Q: What does r²SCAN+rVV10 give for Bi3AgBa (Pmn21)?
A: The CIELAB lightness L* is 78, the a* (CIELAB colour) is 0.00, the CIELAB b* is 4 and the colour coordinate C* (CIELAB) is 4.

Q: What does r²SCAN+U give for WAmRa2O6 (Fm-3m)?
A: The CIELAB lightness L* is 27, the a* (CIELAB colour) is -6, the CIELAB b* is -19 and the colour coordinate C* (CIELAB) is 20.

Task: estimate the DFT-r2SCAN result for Ga5Sn (Cmmm).
Answer: CIELAB lightness L* 96, a* (CIELAB colour) 0.00, CIELAB b* -1 and colour coordinate C* (CIELAB) 1

Task: estimate the DFT-r2SCAN result for RhCa2Si2 (C2/m).
Answer: CIELAB lightness L* 73, a* (CIELAB colour) 0.00, CIELAB b* 1 and colour coordinate C* (CIELAB) 1

Q: What does DFT-r2SCAN give for Y3Si5 (Fdd2)?
A: The CIELAB lightness L* is 78, the a* (CIELAB colour) is -1, the CIELAB b* is 4 and the colour coordinate C* (CIELAB) is 4.

Task: estimate the r²SCAN+rVV10 result for In3Te4 (R-3m).
Answer: CIELAB lightness L* 71, a* (CIELAB colour) 0.00, CIELAB b* -7 and colour coordinate C* (CIELAB) 7

Q: What does DFT-r2SCAN give for Ga2Mg3Sr4 (C2/m)?
A: The CIELAB lightness L* is 82, the a* (CIELAB colour) is -2, the CIELAB b* is 7 and the colour coordinate C* (CIELAB) is 7.

Q: What does DFT-r2SCAN give for AlPt4Pd4 (I4/mmm)?
A: The CIELAB lightness L* is 85, the a* (CIELAB colour) is 0.00, the CIELAB b* is 4 and the colour coordinate C* (CIELAB) is 4.

Q: What does DFT-r2SCAN give for Sr2Ag4In3Sn (P-4m2)?
A: The CIELAB lightness L* is 87, the a* (CIELAB colour) is -3, the CIELAB b* is 15 and the colour coordinate C* (CIELAB) is 15.

Task: estimate the DFT-r2SCAN result for GaHf4MgC2 (P-6m2).
Answer: CIELAB lightness L* 71, a* (CIELAB colour) 3, CIELAB b* 3 and colour coordinate C* (CIELAB) 4

Q: What does DFT-r2SCAN give for Zn3AuIr2Y3 (P-62m)?
A: The CIELAB lightness L* is 78, the a* (CIELAB colour) is 6, the CIELAB b* is -1 and the colour coordinate C* (CIELAB) is 6.

Q: What does DFT-r2SCAN give for In3AgMg4 (P4/mmm)?
A: The CIELAB lightness L* is 94, the a* (CIELAB colour) is 0.00, the CIELAB b* is 5 and the colour coordinate C* (CIELAB) is 5.